Computed values

N on Si's site with added H near the interface of nitrided SiO2 on Si(001), 2.6 Å into the Si from interface 1
functional: DFT-r2SCAN
remark: one site in one model; the passivant doesn't stay bonded at the defect; this method missed its lab check
bond length Si-H (q = 0): 1.469 Å
ωe of the Si-H stretch, charge state 0: 2322 cm⁻¹
anharmonic ν(Si-H), q = 0: 2259 cm⁻¹
harmonic Si-D stretch wavenumber at charge state 0: 1670 cm⁻¹
anharmonically corrected Si-D stretch wavenumber for charge state 0: 1638 cm⁻¹